First-principles data

a single Mg adatom on Ru(10-10) by GGA-PBEsol => closest Ru separation at the diffusion saddle point (lowest-barrier hop) 2.50 angstrom, adatom height at the transition state of the easiest hop, relative to the clean surface's outermost atom 1.73 angstrom, atoms-in-molecules (AIM) charge at the saddle point of the minimum-barrier hop 1.20 e, unsigned Hirshfeld spin moment of the adatom in the transition state for the easiest hop 0.00 Bohr magnetons
Hf0.5Zr0.5O2:(Mg,Nb) in the polar Pca2₁ phase, on 6.25% and 12.5% of cation sites respectively, zero stress, single Hf13Zr13Nb4Mg2O64 SQS, single domain, axis 1 ∥ long axis, axis 3 ∥ P (fluorite reference) by DFT-LDA (remark: not checked against measurements) => C44 84 GPa, C55 88 GPa, C66 126 GPa